formula	space group	system	theory	remark	result
Hf3Si3P8	Imm2, no. 44	-	r2SCAN meta-GGA	-	density of states within about 0.4 eV of the Fermi energy 0.288 states/eV per atom
Ta5ZrC6	C2/m, no. 12	-	PET-MAD-S 1.6 (machine-learned potential)	-	volume per atom 11.4 Å3/atom
MgZn2Te3	Imm2	(100) surface, 6.5 Å film	HSE06@PBE	-	computed E_gap 2.47 eV
(010) AlGa4InN6 surface	Cm, no. 8	14.7 Å film	r2SCAN meta-GGA	-	electron affinity χ 4.10 eV
NiAl	-	(110) film, about 8 Å thick, with Mn for the outermost Al	GGA-PBE	-	E_vac − EF 4.30 eV
TiHfC	Cmmm, no. 65	-	GGA-PBE	-	cell parameter a 7.073 Å; lattice parameter b 7.703 Å; unit cell dimension c 3.257 Å; ρ_calc 8.921 g/cm³; mean nearest-neighbor separation 2.181 Å; closest atom–atom distance 2.133 Å
GeBiTe2	R-3m, no. 166	neutral bismuth monovacancy (V_Bi), 28-atom cell, from the pure elements	GGA-PBEsol	-	formation energy E_f -0.52 eV
Li3GdAg4	Im-3m	-	GGA-PBEsol	-	formation enthalpy -0.09 eV per atom
Cd3Zn3S4Se2	P3m1	-	DFT-LDA	-	me* 0.11 m_0
SnK4SiO6	P21/m, no. 11	-	GGA-PBEsol	-	mean bond length at the Sn site for 5-fold coordination 2.026 Å; mean bond length at the Si site for 5-fold coordination 1.778 Å
AuPt	P4/mmm, no. 123	-	GGA-PBE	-	ρ_calc 19.50 g/cm³; mean nearest-neighbor separation 2.849 Å; mean bond length at the Au site for 12-fold coordination 2.869 Å; mean bond length at the Pt site for 12-fold coordination 2.869 Å
VInSe4	P2/m, no. 10	nanosheet, 1 layer	PBE+D3(BJ)	-	density of states within about 0.2 eV of the Fermi energy 0.593 states/eV per atom; degree of spin polarisation around EF 36.10 %; maximum spin magnetic moment on a single atom 0.721 μB
Cs4SnS4	P-43m	Cl substituting for S, 1 in 16	WC	-	net spin magnetic moment per cell 1 μB; maximum spin magnetic moment on a single atom 0.310 μB
ordered Al1.5In4.5S7	Pm, no. 6	-	optB88-vdW	doubtful: it includes the strain energy of another functional's geometry	enthalpy of mixing ΔH_mix from the P21/m end members In6S7 and Al6S7 22.62 meV atom⁻¹
Ba2IrO4	I4/mmm	(001) surface, 6.5 Å film	optB88-vdW	-	density of states within about 0.2 eV of the Fermi energy 0.474 states/eV per atom
(100) RuTaN surface	P4/nmm, no. 129	4.5 Å film	GGA-PBEsol	doubtful: it includes the strain energy of another functional's geometry	E_surf 3.21 J/m²
Ba2TiNbO6	P4/mmm	-	GGA-PBEsol	-	cell parameter a 4.038 Å; unit cell dimension c 8.066 Å
(010) HfTiCrN3 surface	Imm2, no. 44	6.5 Å film	r2SCAN meta-GGA	-	magnetization M 0.45 μ_B/atom
SnSiGe2S4Se4	Pm	-	r2SCAN+D3(BJ)	doubtful	density of states within about 0.4 eV of the Fermi energy 0.086 states/eV per atom
HgP4	P21/c, no. 14	-	optB86b-vdW	doubtful: it includes the strain energy of another functional's geometry	formation enthalpy 0.07 eV per atom
NbW3Te2S2Se4	-	sheet	GGA-PBEsol	-	E_vac − EF 5.30 eV
(010) titanium diarsenide surface	Pnnm, no. 58	9.8 Å film	DFT-LDA	-	E_vac − EF 4.77 eV
(111) silver surface	Fm-3m, no. 225	9.6 Å film	GGA-PBE	-	mean nearest-neighbor separation 2.913 Å; distance between the top and bottom atomic planes of the slab 7.119 Å; closest atom–atom distance 2.905 Å
PbSnSi6	R3m, no. 160	neutral lead monovacancy (V_Pb), 32-atom cell, from the pure elements	DFT-LDA	doubtful: it includes the strain energy of another functional's geometry	formation energy E_f 2.62 eV
(10-10) Al6As5P surface	P31m, no. 157	12.1 Å film	GGA-PBE	-	computed E_gap 1.60 eV
HfWO4	Pmmm, no. 47	niobium incorporated on the hafnium sublattice (Nb_Hf) (site 2 of 2), 1 in 6	r2SCAN meta-GGA	doubtful: the cells may differ in a second way, such as a distortion that only some of them made, so their differences needn't come from the stated change	cell parameter a 3.024 Å; lattice parameter b 6.857 Å; unit cell dimension c 6.865 Å; doped-site bond distance d_avg, averaged over the 6 nearest neighbours 1.982 Å; relative variation of the volume per atom -0.327 %
VTl3Se3S	R3m, no. 160	-	TPSS	doubtful: it includes the strain energy of another functional's geometry	enthalpy of mixing ΔH_mix from the I-43m end members Tl3VSe4 and Tl3VS4 -0.895 meV atom⁻¹
HfTeSe	-	nanosheet	GGA-PBEsol	doubtful: it includes the strain energy of another functional's geometry	mixing energy relative to isostructural HfSe2 and HfTe2 sheets 7.636 meV atom⁻¹
ordered K0.5Na2.5Sb	P3m1, no. 156	-	r2SCAN meta-GGA	-	formation enthalpy -0.56 eV per atom
MgCaGe	F-43m, no. 216	-	GGA-PBE	-	me* 0.35 m_0
SnSi2Ge3	P3m1, no. 156	neutral antisite germanium on the tin sublattice (Ge_Sn) (site 1 of 2), 48-atom cell, from the pure elements	WC	doubtful: it includes the strain energy of another functional's geometry	formation energy E_f -0.24 eV
(010) ordered GeS0.5Te0.5 surface	Cm, no. 8	10.0 Å film	HSE06 hybrid DFT	-	electron affinity χ 4.03 eV